Computed values

Q: What does r2SCAN+rVV10//rev-vdW-DF2 give for the reaction Ru(EtCp)2* + O* → Ru(cyclo[C(CH2CH3)CCHCHCH])(EtCp)* + OH* on Ru(10-15) (remark: the same calculation in rev-vdW-DF2 missed its lab check)?
A: The barrier height from the separately adsorbed reactants is 1.43 eV.

Q: What does optB88-vdW//rev-vdW-DF2 give for MoF* + H* → Mo* + HF* on Mo(321) (remark: the same calculation in rev-vdW-DF2 missed its lab check)?
A: The barrier height from the separately adsorbed reactants is 2.28 eV.

Task: estimate the RPBE//rev-vdW-DF2 result for the reaction SiCl* + H* → HCl* + Si* on Rh(111) (remark: only an estimate, as no saddle converged; the top lies below the separated reactants or products).
Answer: barrier height from the separately adsorbed reactants 1.68 eV